Calculated properties

## Rb2NaRhCl6(10-10) surface (space group P-3m1), 6.0 Å thin film
mBEEF results
remark: doubtful: it includes the strain energy of another functional's geometry
specific surface energy: 0.14 J/m2

## BaNiSn2(11-20) surface (space group R-3m), 8.7 Å thin film
rMS-RPBEl results
remark: doubtful: it includes the strain energy of another functional's geometry
specific surface energy: 0.62 J/m2

## CsC2N5(001) surface (space group C2/c), 15.0 Å thin film
DFT-PBEsol results
specific surface energy: 0.05 J/m2

## Rb2NaHgF6 (space group I4/m), (100) surface, 6.1 Å film
DFT-r2SCAN results
specific surface energy: 0.37 J/m2

## TaCrGaC (space group P-3m1), (11-20) surface, 6.0 Å film
PET-OMat-S (machine-learned potential) results
specific surface energy: 2.32 J/m2

## RhCo (space group I41/amd), (110) surface, 10.2 Å film
DFT-HSE06 results
remark: doubtful: it includes the strain energy of another functional's geometry
specific surface energy: 1.94 J/m2

## ScTi5Co6(001) surface (space group Immm), 18.9 Å thin film
PET-OMat-S (machine-learned potential) results
specific surface energy: 1.92 J/m2

## Pb3SnSe3Te(110) surface (space group P4mm), 15.7 Å thin film
DFT-r2SCAN results
specific surface energy: 0.22 J/m2

## In5AsSb4 (space group I-4), (100) surface, 10.2 Å film
DFT-r2SCAN results
remark: doubtful: the cells may differ in a second way, such as a distortion that only some of them made, so their differences needn't come from the stated change
specific surface energy: 0.62 J/m2

## AgSbS2 (space group P2/c), (010) surface, 11.4 Å film
MS1 results
remark: doubtful: it includes the strain energy of another functional's geometry
specific surface energy: 0.14 J/m2

## Zn2WO4(001) surface (space group C2/c), 10.8 Å thin film
PET-MAD-S 1.6 (machine-learned potential) results
remark: doubtful: the cells may differ in a second way, such as a distortion that only some of them made, so their differences needn't come from the stated change
specific surface energy: 0.81 J/m2

## Li2MgIn(110) surface (space group Fm-3m), 14.1 Å thin film
PET-OMAD-S (machine-learned potential) results
specific surface energy: 0.66 J/m2

## BaSc2As2(100) surface (space group I4/mmm), 4.4 Å thin film
PET-OMat-S (machine-learned potential) results
specific surface energy: 0.68 J/m2

## Sc2FeCo3(10-10) surface (space group P6_3/mmc), 4.2 Å thin film
PBEsol+SOC results
specific surface energy: 2.13 J/m2

## BaPd2SnSb (space group P21/m), (010) surface, 9.3 Å film
PET-OMat-S (machine-learned potential) results
specific surface energy: 0.59 J/m2

## SrRuFeO6(11-20) surface (space group P312), 7.6 Å thin film
DFT-r2SCAN results
specific surface energy: 0.71 J/m2

## CoCu5Al4(010) surface (space group C2/m), 7.9 Å thin film
DFT-HSE06 results
remark: doubtful: it includes the strain energy of another functional's geometry
specific surface energy: 1.43 J/m2

## Sr2ZnO3 (space group C2/c), (001) surface, 5.9 Å film
rigid-ion Morse (force field) results
specific surface energy: 0.98 J/m2

## La6NbO12(11-20) surface (space group R-3), 10.2 Å thin film
DFT-HSE06 results
remark: doubtful: it includes the strain energy of another functional's geometry
specific surface energy: 0.88 J/m2

## Sc3Ir2Zn(110) surface (space group P4/mmm), 9.0 Å thin film
DFT-PBEsol results
specific surface energy: 1.70 J/m2

## Hf2MoZn2(100) surface (space group Cmmm), 7.3 Å thin film
DFT-HSE06 results
remark: doubtful: it includes the strain energy of another functional's geometry
specific surface energy: 1.93 J/m2

## selenium(111) surface (space group Pm-3m), 12.9 Å thin film
WC results
specific surface energy: 0.44 J/m2
experiment: Se (P3121): mean surface energy 0.291 J/m² (sessile drop)

## BaCaSb(101) surface (space group P4/nmm), 12.9 Å thin film
DFT (LDA) results
specific surface energy: 0.80 J/m2

## InGa2B2Sb5 (space group R3m), (11-20) surface, 6.1 Å film
DFT-HSE06 results
remark: doubtful: it includes the strain energy of another functional's geometry
specific surface energy: 0.30 J/m2